formula & system & method & remark & per-cell infrared absorption intensity summed over x and y in the surface plane [km/mol] \\
\hline
α-cristobalite SiO2(101) with 4.9 single silanols per nm² & band of the antisymmetric Ru-C stretch of CH bonded to two C and Ru (mixed with the skeletal bend at CH bonded to two C and Ru; one mode per cell) at the reacting site before the step O-Ru(C5H5)* + H2O → O-Ru(OH)* + CpH (earlier: RuCp2 binds at O-H and loses Cp as CpH), 1.6 nm² cell & PBEsol & not checked against measurements; rough, from few k-points & 4.4 \\